According to HSE, oxygen on the nitrogen site adjacent to hafnium on the aluminum site in aluminum nitride (charge -1, spin 1/2, about Cs symmetry, nucleus: Al with 3 N at 1.94 to 1.96 Å, 2.7 Å from the atom with the most spin) has a quadrupole coupling eQVzz/h of ²⁷Al of -10.9 MHz, a field-gradient asymmetry η of 0.37, a net spin on the atom (in its Voronoi cell) of 0.110 electrons, a net s spin on the atom (in its PAW sphere) of -0.010 electrons, a net p spin on the atom (in its PAW sphere) of 0.005 electrons and a net d spin on the atom (in its PAW sphere) of 0.014 electrons.